pristine am-InGaZnO4 surface, surface Zn atom (bonded to 3 O, and to Br of the adsorbate; 1.5 Å below the adsorbate-free surface's top heavy atom; one of 2 alike) beside reacted HBr (split into Br (on Zn) and H (on O)), surface coverage 0.86 nm⁻²
functional: r²SCAN+rVV10
remark: one small patch, and a learned potential made the glass; other products may be lower
shortest Zn–O bond: 1.95 angstrom
maximum Zn–O bond length: 2.05 angstrom
d(Zn–Br_ads): 2.44 angstrom

(0001)-oriented wurtzite-phase ZnO, surface-hydroxylated to 5.6 bridging OH groups/nm², surface Zn atom (bonded to 3 O, and to F of the adsorbate; 1.2 Å below the adsorbate-free surface's top heavy atom) beside reacted HF (split into F (on Zn) and H (on O)), surface coverage 0.92 nm⁻²
functional: r²SCAN+rVV10
remark: the slab has an unscreened polarization field; other products may be lower
shortest Zn–O bond: 1.98 angstrom
maximum Zn–O bond length: 2.01 angstrom
d(Zn–F_ads): 1.93 angstrom